Computed values

Sr2AuBi in Fm-3m
functional: HSE06
calculated band gap: 0.62 eV

orthorhombic Fe$_2$Mn in Fmmm
functional: PBEsol
formation energy: 0.05 eV/atom

trigonal ordered CuAl$_{0.5}$Ga$_{0.5}$O$_2$ in P-3m1, 1/1 superlattice
functional: HSE06
remark: doubtful: two programs disagree under PBEsol
hole mass (harmonic mean over directions): 2.842 m_e

orthorhombic AgBaS$_2$ in Cmcm
functional: r²SCAN
density: 4.839 g/cm³
mean distance to the nearest neighbour: 2.695 Å
lattice constant a: 6.884 Å
lattice constant b: 10.93 Å
lattice constant c: 5.644 Å
mean distance from Ag to its 4 nearest neighbours: 2.529 Å

NbMoN2 in P63/mmc
functional: r²SCAN
density of states within about 0.4 eV of the Fermi level: 0.275 states/eV per atom

Ta4VWMn2 in P4/mmm, 1 + 1 superlattice
functional: LDA
calculated band gap: 0.00 eV

Mo6MgCd in P-4m2, 2 + 2 superlattice
functional: r²SCAN
formation energy: 0.31 eV/atom

trigonal ordered Na$_{0.5}$Li$_{0.5}$BC in P-3m1, 3/3 superlattice
functional: PBEsol
volume: 8.5 Å³/atom

tetragonal CNTi$_4$ in I-4m2, 1/1 superlattice
functional: LDA
density of states within about 0.4 eV of the Fermi level: 0.642 states/eV per atom

trigonal Al$_2$Co$_2$Ge in P-3m1
functional: r²SCAN
formation energy: -0.34 eV/atom

orthorhombic CuScSi in Pnma
functional: r²SCAN
density of states within about 0.4 eV of the Fermi level: 0.352 states/eV per atom

Cd3Zn3SeSTe4 in P1, 2 + 2 superlattice
functional: PET-MAD-S 1.6 (machine-learned potential)
shear modulus (Hill average): 18.59 GPa
Young's modulus (Hill average): 49.10 GPa
Poisson's ratio (Hill average): 0.320
longitudinal speed of sound in a polycrystal: 3.572 km/s
transverse speed of sound in a polycrystal: 1.837 km/s
elastic Debye temperature: 199.3 K